With PBEsol, we obtain for a (001) slab of Li4NH (I41/a, No. 88) (d_slab = 4.9 Å) an ionization potential of 2.58 eV.
With LDA, we obtain for the (11-20) surface of SrLi4CTe (R3m) (8.5 Å film) (remark: doubtful: the cells may differ in a second way, such as a distortion that only some of them made, so their differences needn't come from the stated change) an ionization potential of 2.44 eV.
Calculations on a (100) slab of WAlGaO6 (P-421m, No. 113) (d_slab = 4.6 Å) with PBE yield an ionization potential of 7.65 eV.
With HSE06@PBE, we obtain for a (100) slab of tetragonal ZrO2 (d_slab = 9.0 Å) an ionization potential of 6.27 eV.